Zn2SnGeAs4 (100) in #82, 14.4 Å thick layer; BEEF-vdW; ionization potential (IP) 5.22 eV
VSnS4 (001) in #14, 9.3 Å thick layer; r2SCAN (remark: doubtful); ionization potential (IP) 4.97 eV
W2Mo3Se10, P substituting for Se (site 2 of 5) in a sheet, 1 in 20; HISS; ionization potential (IP) 5.69 eV
tetragonal HfO2 (100), 3.6 Å thick layer; PBE0@PBE (remark: doubtful: the cells may differ in a second way, such as a distortion that only some of them made, so their differences needn't come from the stated change); ionization potential (IP) 7.69 eV
SiSn (100) in #53, slab thickness 6.3 Å, H-passivated; LDA; ionization potential (IP) 4.75 eV
BiSb3Te6 (010) in #11, 4.3 Å thick layer; r2SCAN; ionization potential (IP) 5.16 eV
ZrSnS4 in P21, (100) surface, 12.5 Å film; PBEsol; ionization potential (IP) 6.49 eV
AgZnGaTe3 (010) in #8, 10.8 Å thick layer; PBEsol+D3(BJ); ionization potential (IP) 5.15 eV
CsRbBr2F2 (100) in #107, 8.3 Å thick layer; HSE06; ionization potential (IP) 5.48 eV
Nb2Sn3S6Se4 in #8, ultrathin sheet, layer number N = 1; TASK; ionization potential (IP) 5.63 eV
RbCl2 (100) in #139, 11.2 Å thick layer; HSE06; ionization potential (IP) 6.37 eV
GaAlAsSb (010) in #26, 14.4 Å thick layer; BEEF-vdW; ionization potential (IP) 4.83 eV
Tl2ZnF4 (100) in #139, 4.1 Å thick layer; r²SCAN+SOC; ionization potential (IP) 6.79 eV
Cd2SPo (110) in #122, 6.7 Å thick layer; HSEsol; ionization potential (IP) 5.71 eV
MgGeN2 (110) in #122, 5.0 Å thick layer; revTPSS; ionization potential (IP) 5.07 eV
RbLiCl2 (100) in #63, 10.2 Å thick layer; r2SCAN; ionization potential (IP) 6.57 eV
rock-salt KBr (001) in #225, 13.1 Å thick layer; WC; ionization potential (IP) 6.01 eV [experiment: KBr (Fm-3m): ionisation energy = 8.37 eV (photoelectric threshold)]
Mg2Sn2GeO8 (100) in #12, 10.0 Å thick layer; PBEsol; ionization potential (IP) 6.90 eV
Pd2GeO6 in C2/m, sheet, 1 layer; PBEsol; ionization potential (IP) 7.91 eV
GaAlPSb (010) in #8, 4.1 Å thick layer; r2SCAN; ionization potential (IP) 5.60 eV
RbO2F2 (010) in #12, 8.8 Å thick layer; optB86b-vdW; ionization potential (IP) 6.20 eV
ScIn2N3 in Immm, (010) surface, 4.6 Å film; HSE06; ionization potential (IP) 4.56 eV
BaPdCl4 (010) in #60, 18.6 Å thick layer; r²SCAN+D3(BJ); ionization potential (IP) 5.78 eV
CsZnI3 (001) in #12, 12.3 Å thick layer; HSE06; ionization potential (IP) 6.51 eV
ZnP2 (100) in #33, 4.6 Å thick layer; WC; ionization potential (IP) 5.01 eV
Ba2AuO2I (11-20) in #166, 6.5 Å thick layer; rev-vdW-DF2; ionization potential (IP) 3.98 eV
Cs2SnBr4I2 (100) in #139, 7.9 Å thick layer; HISS; ionization potential (IP) 7.44 eV
Sr2MgRhO6 (100) in #87, 5.5 Å thick layer; HSE06 (remark: not the ground state); ionization potential (IP) 5.67 eV
BaCF (010) in #12, 4.3 Å thick layer; r²SCAN+rVV10; ionization potential (IP) 4.48 eV
NaAuO2 (100) in #63, 5.4 Å thick layer; LDA; ionization potential (IP) 4.68 eV
Pb3SeTe2 (010) in #59, 6.4 Å thick layer; SG4; ionization potential (IP) 4.38 eV
Rb2HOCl (010) in #11, 4.4 Å thick layer; mTASK; ionization potential (IP) 4.57 eV